Computed values

PBE0 run on monoclinic hafnia, substitutional calcium on the hafnium site adjacent to a fluorine interstitial (remark: Ca_Hf–F_i(-1) can rearrange into a lower defect; the host may rearrange around Ca_Hf–F_i(-1); Ca_Hf–F_i can rearrange into a lower defect; the host may rearrange around Ca_Hf(0); F_i can rearrange into a lower defect) finished: complex binding energy (positive = bound) for Ca_{Hf}× + Fᵢ′ → (Ca_{Hf}-Fᵢ)′ = 1.93 eV
PBE0 run on alpha-quartz SiO2 [P3221], Al on Si's site next to interstitial H (remark: Al_Si–H_i(-2) is lower with its parts further apart) finished: complex binding energy (positive = bound) for Al_{Si}′ + Hᵢ′ → (Al_{Si}-Hᵢ)′′ = -1.08 eV